First-principles data

| crystal | theory | relative energy of the zinc-blende form [meV per atom] |
|---|---|---|
| B1 RbF | r²SCAN | 122 |
| fcc PdH | r²SCAN | -51 |